Simulation summary

According to r2SCAN shifted to the HSE06 gap, KTc(SO$_{4}$)$_{2}$ in R$\bar{3}$, #148 has an ordinary index n$_{o}$ at 589 nm (E ⊥ c) of 1.77 and a n (E ∥ c, λ = 589 nm) of 1.73.
At the r2SCAN+rVV10 shifted to the HSE06 gap level, C$_{6}$H$_{4}$KNO$_{3}$ in P2$_{1}$/c, #14 shows a refractive index along the a axis at 589 nm of 1.66, a refractive index along the b axis at 589 nm of 2.07 and a refractive index at 589 nm normal to the ab plane of 2.44.
At the r2SCAN shifted to the HSE06 gap level, HoBi(AsO4)2 in I-4m2 shows an ordinary index n$_{o}$ at 589 nm (E ⊥ c) of 1.95 and a n (E ∥ c, λ = 589 nm) of 2.02.
At the r2SCAN+rVV10 shifted to the HSE06 gap level, RbKZn$_{2}$AsP in P3m1, #156 shows an ordinary index n$_{o}$ at 589 nm (E ⊥ c) of 3.43 and a n (E ∥ c, λ = 589 nm) of 2.34.
At the r2SCAN+rVV10 shifted to the HSE06 gap level, K$_{2}$CuSb in Cmcm, #63 shows a refractive index along the a axis at 589 nm of 2.68, a refractive index along the b axis at 589 nm of 3.25 and a n (E ∥ c, λ = 589 nm) of 3.27.
At the r2SCAN shifted to the HSE06 gap level, K(F2)2(HF2) in C2/m shows a refractive index along the b axis at 589 nm of 1.28, a refractive index at 589 nm normal to the ab plane of 1.29 and a refractive index along the a axis at 589 nm of 1.77.
According to r2SCAN shifted to the HSE06 gap, LaMnN$_{3}$ in Cmcm, #63 has a refractive index along the a axis at 589 nm of 2.00, a refractive index along the b axis at 589 nm of 4.24 and a n (E ∥ c, λ = 589 nm) of 3.87.
According to r2SCAN+rVV10 shifted to the HSE06 gap, C$_{16}$H$_{16}$O$_{2}$ in P2$_{1}$/c, #14 has an index of refraction at 589 nm along a principal axis tilted 15° from a of 2.85, a refractive index (589 nm, 42° from c) of 2.05 and a refractive index along the b axis at 589 nm of 2.32.
At the r2SCAN+U shifted to the HSE06 gap level, Li2Fe3VO8 in R-3m shows an ordinary index n$_{o}$ at 589 nm (E ⊥ c) of 2.57 and a n (E ∥ c, λ = 589 nm) of 3.12.
At the r2SCAN shifted to the HSE06 gap level, AcCuOS in P4/nmm, #129 shows an ordinary index n$_{o}$ at 589 nm (E ⊥ c) of 2.59 and a n (E ∥ c, λ = 589 nm) of 2.42.
At the r2SCAN+U+rVV10 shifted to the HSE06 gap level, CoC$_{4}$O$_{4}$·6H$_{2}$O in P2$_{1}$/c, #14 shows a refractive index along the b axis at 589 nm of 1.57, a refractive index (589 nm, 25° from c) of 1.60 and an index of refraction at 589 nm along a principal axis tilted 31° from a of 1.82.
At the r2SCAN shifted to the HSE06 gap level, EuCuSF in P4/nmm, #129 shows an ordinary index n$_{o}$ at 589 nm (E ⊥ c) of 2.62 and a n (E ∥ c, λ = 589 nm) of 2.41.
At the r2SCAN shifted to the HSE06 gap level, Tl2ScF5 in C2/c shows a refractive index at 589 nm nearly normal to the ab plane of 1.78, an index of refraction at 589 nm along a principal axis tilted 6° from a of 1.80 and a refractive index along the b axis at 589 nm of 1.83.
At the r2SCAN+rVV10 shifted to the HSE06 gap level, K$_{2}$TiS$_{3}$ in C2/c, #15 shows a refractive index along the a axis at 589 nm of 2.26, a refractive index along the b axis at 589 nm of 2.38 and a n (E ∥ c, λ = 589 nm) of 3.44.
According to r2SCAN+rVV10 shifted to the HSE06 gap, K$_{2}$UO$_{2}$Br$_{4}$ in C2/m, #12 has a refractive index (589 nm, 42° from c) of 1.77, an index of refraction at 589 nm along a principal axis tilted 39° from a of 1.85 and a refractive index along the b axis at 589 nm of 1.90.
At the r2SCAN shifted to the HSE06 gap level, Ti$_{3}$O$_{3}$N$_{2}$ in Cm, #8 shows an index of refraction at 589 nm along a principal axis tilted 44° from a of 2.71, a refractive index (589 nm, 43° from c) of 2.83 and a refractive index along the b axis at 589 nm of 2.86.
At the r2SCAN+rVV10 shifted to the HSE06 gap level, C$_{16}$H$_{20}$CoMo$_{6}$N$_{6}$O$_{22}$ in P$\bar{1}$, #2 shows an index of refraction at 589 nm along a principal axis tilted 34° from a of 1.86, an index of refraction at 37° to the b-axis for a wavelength of 589 nm of 2.08 and a refractive index (589 nm, 12° from c) of 2.18.
At the r2SCAN+rVV10 shifted to the HSE06 gap level, RbLiNpCl$_{5}$ in C2/c, #15 shows a refractive index (589 nm, 23° from c) of 1.64, an index of refraction at 589 nm along a principal axis tilted 43° from a of 1.65 and a refractive index along the b axis at 589 nm of 1.67.
At the r2SCAN+rVV10 shifted to the HSE06 gap level, Na$_{2}$MnSnSe$_{4}$ in I$\bar{4}$, #82 shows an ordinary index n$_{o}$ at 589 nm (E ⊥ c) of 2.54 and a n (E ∥ c, λ = 589 nm) of 2.49.
At the r2SCAN+rVV10 shifted to the HSE06 gap level, NaCuI$_{2}$Br$_{6}$ in P$\bar{1}$, #2 shows an index of refraction at 23° to the b-axis for a wavelength of 589 nm of 1.73, a refractive index (589 nm, 55° from c) of 1.71 and an index of refraction at 589 nm along a principal axis tilted 34° from a of 2.60.
At the r2SCAN shifted to the HSE06 gap level, FrK2PdF5 in P4/mbm shows an ordinary index n$_{o}$ at 589 nm (E ⊥ c) of 1.57 and a n (E ∥ c, λ = 589 nm) of 1.59.
According to r2SCAN shifted to the HSE06 gap, V$_{2}$O$_{3}$(SeO$_{4}$)$_{2}$ in C2/c, #15 has a refractive index along the b axis at 589 nm of 2.04, a n (E ∥ c, λ = 589 nm) of 2.04 and a RI (589 nm, ⊥ bc plane) of 2.23.
At the r2SCAN+rVV10 shifted to the HSE06 gap level, CsS$_{2}$ in I$\bar{4}$2d, #122 shows an ordinary index n$_{o}$ at 589 nm (E ⊥ c) of 2.07 and a n (E ∥ c, λ = 589 nm) of 1.84.
At the r2SCAN shifted to the HSE06 gap level, Sr2(SeO4)F2 in C2/c shows a n (E ∥ c, λ = 589 nm) of 1.65, a refractive index along the b axis at 589 nm of 1.66 and a RI (589 nm, ⊥ bc plane) of 1.68.
According to r2SCAN shifted to the HSE06 gap, Sr2GeO4 in P21/m has a refractive index along the b axis at 589 nm of 1.74, an index of refraction at 589 nm along a principal axis tilted 46° from a of 1.76 and a refractive index (589 nm, 27° from c) of 1.79.
At the r2SCAN+U shifted to the HSE06 gap level, NaV$_{2}$O$_{4}$ in Pmmn, #59 shows a refractive index along the a axis at 589 nm of 1.84, a refractive index along the b axis at 589 nm of 1.93 and a n (E ∥ c, λ = 589 nm) of 2.54.
At the r2SCAN shifted to the HSE06 gap level, Mg$_{4}$Sb$_{2}$O in I4/mmm, #139 shows an ordinary index n$_{o}$ at 589 nm (E ⊥ c) of 3.80 and a n (E ∥ c, λ = 589 nm) of 4.17.
According to r2SCAN shifted to the HSE06 gap, Li2MgTeSe4 in Imma has a refractive index along the a axis at 589 nm of 4.32, a refractive index along the b axis at 589 nm of 5.58 and a n (E ∥ c, λ = 589 nm) of 4.34.
At the r2SCAN+rVV10 shifted to the HSE06 gap level, C14H10Cl2N2 in P21/c shows an index of refraction at 589 nm along a principal axis tilted 23° from a of 1.58, a refractive index (589 nm, 26° from c) of 2.30 and a refractive index along the b axis at 589 nm of 2.43.
According to r2SCAN shifted to the HSE06 gap, mullite-type Bi$_{2}$Ga$_{2}$Al$_{2}$O$_{9}$ has a refractive index along the a axis at 589 nm of 2.03, a refractive index along the b axis at 589 nm of 2.04 and a n (E ∥ c, λ = 589 nm) of 2.01.
At the r2SCAN+rVV10 shifted to the HSE06 gap level, Rb$_{4}$PoO in Cmcm, #63 shows a refractive index along the a axis at 589 nm of 2.06, a refractive index along the b axis at 589 nm of 2.16 and a n (E ∥ c, λ = 589 nm) of 2.15.
At the r2SCAN shifted to the HSE06 gap level, YCdInS4 in Imma shows a refractive index along the a axis at 589 nm of 2.61, a refractive index along the b axis at 589 nm of 2.66 and a n (E ∥ c, λ = 589 nm) of 2.61.